At the HSE06 on r2SCAN geometries level, an O atom (bonded to 2 Ga and 1 Zn; 1.83 Å from the defect) at interstitial H (charge -1; as a hydroxyl; nearest metals Ga at 2.4 Å, Zn at 2.5 Å, Zn at 2.5 Å, Zn at 2.9 Å and Ga at 3.1 Å) in low-density a-InGaZnO4 (ρ = 5.53 g/cm³) (remark: such values missed their lab check; a learned potential made the glass; it may ionize in a larger cell; metals trap two of the electrons, and in HSE06 such forms are almost never as stable as charge +1; includes a lasting rearrangement of the glass) shows a ¹⁷O C_Q of 3.48 MHz.